Simulation summary

| Formula | Space group | Method | Remark | Theoretical smallest direct gap [eV] |
|---|---|---|---|---|
| NaYO2 (sodium yttrium oxide) | R-3m | HSE06 | - | 6.04 |
| KPrO2 | R-3m | HSE06 | 4f levels left out | 5.08 |